Computed values

When an N atom (bonded to 2 H and N, and to Ti of the surface; one of 2 alike) of intact adsorbed N2H4 on clean (100)-oriented TiN surface (coverage 0.86 per nm²) is calculated with r2SCAN+rVV10, the interatomic distance between bonded N and H atoms is 1.02 Å, the d_N-N is 1.45 Å, the bond length between adsorbate N and surface Ti is 2.43 Å and the height h above the top non-H atom of the adsorbate-free slab is 2.2 Å.

We ran r2SCAN+rVV10 on an N atom (in C6H19AlN3; bonded to H, 2 C and Al; donating an H bond to O) of reacted Al(NMe2)3 (turned into C6H19AlN3 (with H from the slab, on O)) on α-cristobalite SiO2(101) with 4.9 single silanols per nm² (coverage 0.61 per nm²) (remark: other products may be lower) and found that its interatomic distance between bonded N and H atoms is 1.02 Å, its interatomic distance between bonded N and C atoms is 1.48 Å, its interatomic distance between bonded N and Al atoms is 1.99 Å, its H···acceptor distance of the hydrogen bond donated to O is 2.06 Å and its height h above the top non-H atom of the adsorbate-free slab is 2.1 Å.